NaInGe2N4 (Pc) by DFT-r2SCAN → magnetic moment per atom 0.00 μB/atom
NbCd2SbO7 (Ima2) by DFT-r2SCAN → magnetic moment per atom 0.00 μB/atom
Hf26N35 (hafnium nitride) (C2/m) by DFT-r2SCAN → bulk modulus K 205 GPa
LiCuZnTe2 (lithium copper zinc telluride) (R3m) by DFT-r2SCAN → formation energy from the elements -0.55 eV/atom
ThCa4B10C10 (P4/m), (001) face by DFT-r2SCAN (remark: on the Ca4Th side of (001), next to Th) → CH4 dissociation barrier starting from the gas-phase molecule at the r2SCAN level 0.50 eV, r²SCAN barrier height ΔE‡ for dissociating adsorbed CH4 0.76 eV, E_TS for CH4 dissociation in r2SCAN 0.50 eV
La-Rh compound La6Rh5 (Pnnm) by DFT-r2SCAN → magnetic moment per atom 0.00 μB/atom
Sr2BiRuO6 (strontium bismuth ruthenium oxide) (C2/m) by DFT-r2SCAN → formation energy from the elements -2.03 eV/atom
ErAs (erbium arsenide) (Fm-3m) by DFT-r2SCAN → volumetric mass density 8.48 g cm⁻³, E_compound − E_competing phases -471 meV/atom, DOS at E_F 0.08 per eV per atom
LiBaAl3N4 (lithium barium aluminum nitride) (P42/m) by DFT-r2SCAN → bulk modulus K 138 GPa
LiBe2BO4 (I-42m) by DFT-HSE06 → magnetic moment per atom 0.00 μB/atom
Ag2GeO3 (P212121), interstitial H by the study of a defect in DD-RSH-CAM (with r2SCAN's lattice and size correction) → E_f(H_i⁺) at the VBM (DD-RSH-CAM, relative to H2 gas) -1.79 eV
In3AsSe6 (P-1), element: In by r2SCAN, with a core hole → mean E_B(In 3d5/2) with the core hole included 444.17 eV, largest In 3d5/2 core-level shift between any two sites 0.25 eV
Lu6Zr13N20 (lutetium zirconium nitride) (R-3m) by DFT-r2SCAN → formation energy from the elements -1.93 eV/atom
(SF6)(F2) (R-3) by DD-r2SCANH → theoretical energy band gap 13.01 eV
Sc4AlN3 (scandium aluminum nitride) (Cmcm), (021) face by DFT-r2SCAN → WF 3.01 eV
MgCrB4 (magnesium chromium boride) (Immm) by DFT-r2SCAN → mean atomic volume 8.5 Å³/atom